First-principles data

Calculations on KLiCuBr4 in P-1 with r2SCAN+rVV10 shifted to the HSE06 gap yield a zero-frequency electronic refractive index of 1.87, an ion-clamped dielectric constant of 3.50, a refractive index n (λ = 589 nm) of 2.36, a long-wavelength Δn of 0.238, a birefringence at a wavelength of 589 nm of 0.919 and a photon energy hν at the 1 per micron onset of direct absorption of 2.09 eV.
Calculations on Cs2W(O2)4 in P21/c with r2SCAN shifted to the HSE06 gap yield a zero-frequency electronic refractive index of 1.72, an ion-clamped dielectric constant of 2.97, a refractive index n (λ = 589 nm) of 1.75, a long-wavelength Δn of 0.040, a birefringence at a wavelength of 589 nm of 0.039 and an Abbe number V_d of 40.